Computed values

| compound | method | result |
|---|---|---|
| V5Si3(100) on YSe(100) | r2SCAN+rVV10 | work of interfacial separation 2.08 J/m²; closest atomic contact across the interface 2.47 Å; V_CPD 0.874 eV |
| KBiS2(10-14) on tetragonal GeO2(100) | r2SCAN+rVV10 | work of interfacial separation 0.495 J/m²; closest atomic contact across the interface 2.36 Å; interfacial dipole energy -1.79 eV |
| MgS(100) on Ca2Ge(100), fit 2 | r2SCAN+rVV10 | work of interfacial separation 0.476 J/m²; closest atomic contact across the interface 2.75 Å; interfacial dipole energy 0.0229 eV |
| film of MgNb2O6(010) on ZnWO4(010) | r2SCAN+rVV10 with HSE06 band edges | VBO (MgNb2O6 − ZnWO4) 0.139 eV; CBO (MgNb2O6 − ZnWO4) 0.974 eV |